DFT results

crystal	space group	method	E_f [eV atom⁻¹]
Nb₂FeTe₆	C2/m	rVV10	-0.21
Mg4PdAl	I422	MS-B86bl	-0.31